{"formula": "amorphous ternary oxide containing indium and gallium in a mole ratio of 2 to 1", "case": "O atom (bonded to 3 In and 1 Ga; to 2 In and 1 Ga without the defect; 2.70 Å from the defect) at an O vacancy holding two H (charge +2; as one H on metal and a hydroxyl; the missing O was bonded to 3 In and 1 Ga; nearest metals In at 2.1 Å, Ga at 2.1 Å, In at 2.4 Å, In at 2.6 Å and In at 3.3 Å)", "xc": "r²SCAN", "remark": "such values missed their lab check; a learned potential made the glass", "¹⁷O quadrupole coupling constant (C_Q) [MHz]": 3.25, "EFG asymmetry parameter η": 0.37}
{"formula": "amorphous ternary oxide containing gallium and zinc in a mole ratio of 1 to 5", "case": "O atom (bonded to 1 Ga and 2 Zn; 3.76 Å from the defect) at interstitial H (charge -1; as a hydroxyl; nearest metals Zn at 2.2 Å, Ga at 2.3 Å, Zn at 2.5 Å, Zn at 2.6 Å and Zn at 2.7 Å)", "xc": "HSE06 on r2SCAN geometries", "remark": "such values missed their lab check; a learned potential made the glass; metals trap two of the electrons, and in HSE06 such forms are almost never as stable as charge +1; includes a lasting rearrangement of the glass", "¹⁷O quadrupole coupling constant (C_Q) [MHz]": 2.60}
{"formula": "amorphous In-Ga-Zn oxide (In:Ga:Zn = 1:1:4)", "case": "O atom (neighbours Ga at 1.90 Å (which has 4 O), Zn at 1.94 Å (4 O), Zn at 1.98 Å (3 O), Zn at 2.06 Å (4 O); 3.45 Å from the defect) at an O vacancy (charge 0; the missing O was bonded to 4 Zn; nearest metals Zn at 1.5 Å, Zn at 1.8 Å, Zn at 1.9 Å, Zn at 2.8 Å and Zn at 3.3 Å)", "xc": "r²SCAN", "remark": "such values missed their lab check; a learned potential made the glass", "¹⁷O quadrupole coupling constant (C_Q) [MHz]": -1.22, "EFG asymmetry parameter η": 0.38}
{"formula": "a-InGaZnO4 (cooling rate 270 K/ps)", "case": "O atom (bonded to 2 In, 1 Ga and 1 Zn; 3.98 Å from the defect) at interstitial H (charge -1; as H on metal; nearest metals In at 1.8 Å, In at 1.9 Å, In at 2.6 Å, Zn at 3.2 Å and In at 3.6 Å)", "xc": "LAK on r2SCAN geometries", "remark": "such values missed their lab check; a learned potential made the glass; usually not the lowest form at this charge", "¹⁷O quadrupole coupling constant (C_Q) [MHz]": -3.26}
{"formula": "amorphous ternary oxide containing indium and gallium in a mole ratio of 3 to 1", "case": "O atom (bonded to 3 In; 2.81 Å from the defect) at interstitial H (charge +1; as a hydroxyl; nearest metals In at 2.5 Å, In at 2.7 Å, In at 2.7 Å, In at 2.9 Å and In at 3.0 Å)", "xc": "HSE06 on r2SCAN geometries", "remark": "such values missed their lab check; a learned potential made the glass; includes a lasting rearrangement of the glass; the sign means little, as η is near 1", "¹⁷O quadrupole coupling constant (C_Q) [MHz]": 4.29}
{"formula": "amorphous In-Ga-Zn-O (In:Ga:Zn = 2:3:1)", "case": "O atom (bonded to 1 In, 1 Ga and 1 Zn; to 1 In, 1 Ga and 2 Zn without the defect; 2.38 Å from the defect) at interstitial H (charge -1; as H on metal; nearest metals Ga at 1.5 Å, Ga at 1.9 Å, Ga at 3.1 Å, Ga at 3.6 Å and In at 3.8 Å)", "xc": "r²SCAN", "remark": "such values missed their lab check; a learned potential made the glass; usually not the lowest form at this charge; includes a lasting rearrangement of the glass", "¹⁷O quadrupole coupling constant (C_Q) [MHz]": 6.08, "EFG asymmetry parameter η": 0.03}
{"formula": "amorphous In2O3 (a-In2O3)", "case": "O atom (bonded to 3 In at 2.11 to 2.13 Å), pristine, quenched model 3", "xc": "r²SCAN", "remark": "such values missed their lab check; a learned potential made the glass", "¹⁷O quadrupole coupling constant (C_Q) [MHz]": 2.54, "EFG asymmetry parameter η": 0.76}
{"formula": "amorphous In-Ga-Zn-O (In:Ga:Zn = 1:2:1)", "case": "O atom (bonded to 3 Ga; 3.77 Å from the defect) at an O vacancy holding two H (charge +2; as one H on metal and a hydroxyl; the missing O was bonded to 2 In, 1 Ga and 1 Zn; nearest metals Zn at 2.0 Å, Ga at 2.1 Å, In at 2.5 Å, In at 2.9 Å and Ga at 3.2 Å)", "xc": "LAK on r2SCAN geometries", "remark": "such values missed their lab check; a learned potential made the glass", "¹⁷O quadrupole coupling constant (C_Q) [MHz]": 4.67}